Computed values

NbMo₃Tc₃ (space group P6̄m2) by r2SCAN+rVV10 => D_calc 10.23 g/cc, energy above the lowest-energy combination of other phases 149 meV per atom, energy of cohesion 6.36 eV/atom, N(E_F) 1.00 per eV per atom
B₃PO₆ (space group C2) by PBE => formation energy per atom -2.17 eV/atom
R-Nb₂O₅ (space group C2/m), element: Li by r2SCAN => average Li binding energy at interstitial sites 1.59 eV/atom, average Li intercalation voltage 1.59 V, volumetric swelling on lithium uptake 3.2 %, number of Li atoms inserted per formula unit 1, energy of the Li-filled structure relative to competing phases 81 meV per atom
CaAu₂F₁₂ (space group P4̄m2) by r2SCAN => ε_∞ (r2SCAN) 2.55